When titanium-doped tetragonal-phase Hf0.5Zr0.5O2 (P42/nmc), doping level 6.25% of cation sites (0% biaxial strain relative to the polar phase's (001) plane, lowest-energy orientation for this phase, one Hf15Zr15Ti2O64 SQS cell) is calculated with r2SCAN+rVV10, the mean Bader charge of Ti is 2.34 e, the mean Bader charge of Hf is 2.73 e, the mean Bader charge of Zr is 2.70 e and the mean Bader charge of O is -1.35 e. When the v_N–v_Si center in beta-Si3N4 (N site, CN = 3 (Si), d_avg = 1.73 Å, M = 1 μB (q = -2), 0 μB (q = -3)) is calculated with HISS (remark: one charge is never the lowest (negative U); such barriers missed their lab check, and real ones can be far lower), the classical capture barrier from the configuration-coordinate curves (electron capture at charge -2) is 1.79 eV, the Marcus capture barrier (electron capture at charge -2) is 1.86 eV and the Marcus capture barrier (hole capture at charge -3) is 0.97 eV. When the reaction O-H* + MoCp2H2 → O-MoH2(C5H5)* + CpH (MoCp2H2 = bis(cyclopentadienyl)dihydridomolybdenum) on amorphous SiO2 surface with an OH density of 4.1 nm⁻² (supercell area 1.45 nm², p_gas = 10 Pa) is calculated with transition-state theory on optB88-vdW//r2SCAN+rVV10 (remark: r2SCAN+rVV10 missed its lab check on sticking probabilities; one patch of a glass that a learned potential made; the adsorbed and transition states count from slightly different forms of the surface; the reference surface relaxed to a lower form; the slab has a lower form; with estimated vibrations), the log10 of the rate constant of the reaction from the adsorbed state in s⁻¹ (250 °C) is 3.8. We ran optB88-vdW on rev-vdW-DF2 geometries on an ordered monolayer of the amine C4H11N (R-NH2 → RNH2*, R = butyl) on clean Ru(0001) (5.29 molecules/nm², 1 per cell) (remark: not checked against measurements; noisy by about 0.05 eV) and found that its work function of the uncoated surface is 5.32 eV. We ran transition-state theory on rev-vdW-DF2//r2SCAN+rVV10 on the reaction Ru(EtCp)2 → C14H17Ru* + H* (by C-H scission; Ru(EtCp)2 = bis(ethylcyclopentadienyl)ruthenium) at a full inhibitor layer of trimethoxy(propyl)silane (bound by Si(nPr)(OMe)3 → SiC5H13O2* + CH2O* + ½ H2; 2.0 per nm²) on clean W(110) (supercell area 1.48 nm², p_gas = 10 Pa) (remark: not checked against measurements; the inhibitors move aside, over an unknown barrier; with estimated vibrations) and found that its Arrhenius activation energy of the reaction from the adsorbed state (250 °C) is 1.10 eV, its log10 of the rate constant of the reaction from the adsorbed state in s⁻¹ (250 °C) is 2.0, its log10 of the reverse rate constant in s⁻¹ (250 °C) is 3.4 and its log10 of the reaction probability per collision (250 °C) is -8.4. We ran PBEsol on rescaled r2SCAN geometries on an isolated 1.1 nm thick (100) slab of Mo in No. 229 (7-atomic-layer slab, ordered N adsorption on the top side at a coverage of 10.1 × 10¹⁴ atoms/cm²) and found that its density of states at the Fermi level (per atom of the conductor) is 0.898 states/(eV atom). When the reaction Al* + 3 F* + 2 Sn(acac)2(g) → Al vacancy + AlF(acac)2(g) + 2 SnF(acac)(g) at a top Al atom (originally bonded to 2 O and 2 F) on non-crystalline Al2O3 with 7.2 F atoms per square nanometre (1.11 nm² surface cell) is calculated with rev-vdW-DF2//r2SCAN+rVV10 (remark: r2SCAN+rVV10 missed its lab check on which materials etch; one patch of a glass that a learned potential made; the surface is metastable, as it has a lower form), the overall reaction energy per atom removed is 1.37 eV. When a Zn atom (bonded to 3 O and 1 H; to 4 O without the defect; 1.77 Å from the defect) at an O vacancy holding one H (charge +1; as H on metal; the missing O was bonded to 1 Ga and 2 Zn; nearest metals Ga at 1.8 Å, Zn at 2.0 Å, Zn at 2.5 Å, Zn at 3.5 Å and Zn at 3.7 Å) in amorphous phase of In-Ga-Zn-O with 1:1:2 cation stoichiometry is calculated with r2SCAN meta-GGA (remark: not checked against measurements; a learned potential made the glass; without the cell's charged background, about 0.2 eV higher per unit of positive charge; with the core hole its sign may differ), the initial-state Zn 1s binding-energy shift (relative to its element's mean in the defect-free film) is 0.57 eV and the initial-state Zn 1s binding-energy shift (relative to the same atom without the defect) is 0.97 eV. We ran PBEsol ΔSCF on r2SCAN geometries on the Al_Ga–H_i center in GaN (charge +1, atom: N with 1 H at 1.01 Å, 1 Al at 1.90 Å and 2 Ga at 1.96 to 1.97 Å, 1.0 Å from the defect) (remark: such values missed their lab check) and found that its core-level N 1s binding-energy shift (relative to the perfect crystal) is 1.11 eV. We ran r2SCAN + a Boltzmann size-effect model on SrCu2Si2 in No. 139 (orientation-averaged, single crystal, diffuse surface scattering (p = 0)) (remark: not checked against measurements; its bulk resistivity comes from a calculation that missed its lab check) and found that its square-wire resistivity at 295 K (5 nm wide) is 34.8 μΩ cm, its square-wire resistivity at 295 K (10 nm wide) is 22.4 μΩ cm, its square-wire resistivity at 295 K (20 nm wide) is 16.1 μΩ cm and its square-wire resistivity at 295 K (50 nm wide) is 12.4 μΩ cm. We ran r2SCAN+rVV10 on an isolated slab with 8 metal-atom layers built from bulk antipolar Pbca ZrO2 in the (201) orientation (indices defined for lattice constants 10.1, 5.3, 5.1 Å, nothing adsorbed) (remark: not checked against measurements) and found that its spacing between cation layers 1 and 2 (counted from the surface, mean of both faces) is 1.703 Å, its spacing between cation layers 2 and 3 (counted from the surface, mean of both faces) is 1.777 Å, its spacing between cation layers 3 and 4 (counted from the surface, mean of both faces) is 1.793 Å and its spacing between cation layers 4 and 5 (counted from the surface, mean of both faces) is 1.765 Å. When fluorine incorporated in place of oxygen in a low-density amorphous InGaZnO4 network (mass density 5.24 g/cm³) (O site, originally CN = 4 with r(Zn–O) = 2.02, 2.04 Å and r(In–O) = 2.22, 2.23 Å) is calculated with HSE06 hybrid DFT (remark: a learned potential made the glass; not checked against measurements; one site in one model), the transition level below conduction band (+1/-1) is -0.52 eV. We ran r2SCAN meta-GGA on an In atom (bonded to 6 O; 3.75 Å from the defect) at interstitial H (charge -1; as a hydroxyl; nearest metals Ga at 2.4 Å, In at 2.7 Å, In at 2.9 Å, Zn at 2.9 Å and In at 3.1 Å) in amorphous phase of In-Ga-Zn-O with 2:1:1 cation stoichiometry (remark: such values missed their lab check, which had only other elements; a learned potential made the glass; the structure isn't a minimum in HSE06; it may ionize in a larger cell; metals trap two of the electrons, and in HSE06 such forms are almost never as stable as charge +1; includes a lasting rearrangement of the glass; the sign means little, as η is near 1) and found that its quadrupole coupling C_Q of ¹¹⁵In is 126 MHz and its field-gradient asymmetry η is 0.97. We ran r2SCAN meta-GGA on the exchange of a solute Rh atom with a neighboring Al vacancy in Al in No. 225 (jump vector (0, 0.5, 0.5) in fractional coordinates, jump length 2.83 Å) (remark: not checked against measurements) and found that its energy barrier is 1.44 eV. When the reaction Cl* + H* → HCl(g) (recombinative desorption) at the two atoms of one dimer (Si-Cl and Si-H) on Si(001)-(2×1), otherwise clean, 1 subsurface Ge atom under the site (2.36 nm² surface cell) is calculated with r2SCAN+rVV10, the zero-point correction to the reaction energy (to the separated products) is -0.08 eV. When interstitial B in monoclinic HfO2 in P21/c (net spin 0 μB at charge +3 and 1 μB at charge +2, in a metastable form at charge +2) is calculated with r2SCAN meta-GGA (remark: one charge is never the lowest (negative U); such values missed their lab check), the relaxation energy (charge +3, from the geometry of charge +2) is 1.02 eV, the Huang Rhys factor (charge +3, from the geometry of charge +2) is 29, the effective phonon energy (charge +3, along the +3/+2 configuration coordinate) is 28 meV and the effective phonon energy (charge +2, along the +3/+2 configuration coordinate) is 23 meV. We ran DFT (PBEsol) on a 4-atom Au cluster on bare Ge(100), with buckled dimers (p(2×2)) (lowest form found, unreacted with the surface) (remark: the same calculation in r2SCAN+rVV10 missed its lab check; may include a change of the surface itself; an atom lies within the surface; rests on an intact structure that is metastable against reacting with the surface; the flat form isn't level) and found that its energy to detach one atom as an isolated adatom is 0.63 eV. When H transfer from adsorbed CH3C to the Si/Ti-terminated C54-TiSi2(131) surface (unit cell with a < b < c) to give CH2C* and H* is calculated with r2SCAN+rVV10//rev-vdW-DF2 (remark: the same calculation in rev-vdW-DF2 missed its lab check), the activation barrier from the adsorbed reactant is 0.55 eV. When off-center substitutional N at the Al site in Ni2Al3 in No. 164 (Al site with multiplicity 1 and Wyckoff letter a) is calculated with r2SCAN meta-GGA (remark: not checked against measurements), the formation energy relative to that of N's most stable site (extreme Ni-rich limit, where a native defect costs no energy) is 2.79 eV, the formation energy relative to that of N's most stable site (extreme Al-rich limit, where a native defect costs no energy) is 4.31 eV and the formation energy relative to that of N's most stable site (chemical potentials midway between their two extremes) is 3.49 eV. When polar orthorhombic HfO2 doped with 6.25% Sc (cation-site basis) with both compensating (1.56%) and uncompensated (1.56%) vacancies on the O sites (unstressed, disorder represented by a single Hf30Sc2O62 quasirandom cell) is calculated with DFT-LDA (remark: not checked against measurements), the mean static permittivity (at fixed strain) is 21.2, the mean optical permittivity is 5.35, the static permittivity along the long axis a (at fixed strain) is 18.9, the static permittivity along b (at fixed strain) is 23.0 and the static permittivity along the polar axis c (at fixed strain) is 21.7. We ran LAK on r2SCAN geometries on an O atom (bonded to 1 Ga and 3 Zn; 3.99 Å from the defect) at interstitial H (charge -1; as a hydroxyl; nearest metals Ga at 2.3 Å, Zn at 2.4 Å, Zn at 2.5 Å, Zn at 2.6 Å and Zn at 2.6 Å) in amorphous phase of In-Ga-Zn-O with 1:3:6 cation stoichiometry (remark: such values missed their lab check; a learned potential made the glass; metals trap two of the electrons, and in HSE06 such forms are almost never as stable as charge +1; includes a lasting rearrangement of the glass) and found that its quadrupole coupling C_Q of ¹⁷O is -2.10 MHz. We ran TASK on a C dangling bond (backed by three Si) with added SH near the interface of SiO2 on the polar faces of 4H-SiC (depth 0.9 Å in the 4H-SiC, SiO2 on C-face (000-1), interface 2) (remark: one site in one model; a lower structure may be missing; the same calculation in HSE06 missed its lab check) and found that its transition level above valence band of 4H-SiC (+1/0) is 0.07 eV. When dissociative electron capture by CF3OO in the gas phase giving CF3 + O2⁻ (parent molecule: trifluoromethylperoxyl radical) is calculated with B2GP-PLYP-D3(BJ)//ωB97X-D3(BJ) (remark: not checked against measurements), the thermochemical threshold energy at 0 K is 1.11 eV. We ran HSE06 + Boltzmann transport with a constant mean free path on pašavaite (Pd3Pb2Te2) (DFT-r2SCAN optimised structure, a0 < c0 < b0) (remark: the same calculation in r2SCAN missed its lab check) and found that its ordinary weak-field Hall coefficient at 295 K (negative if electron-like) (field along a) is 1.76 ×10⁻¹⁰ m³/C, its ordinary weak-field Hall coefficient at 295 K (negative if electron-like) (field along b) is -6.42 ×10⁻¹⁰ m³/C, its ordinary weak-field Hall coefficient at 295 K (negative if electron-like) (field along c) is -8.17 ×10⁻¹⁰ m³/C and its ordinary weak-field Hall coefficient at 295 K (negative if electron-like) (averaged over directions) is -4.27 ×10⁻¹⁰ m³/C.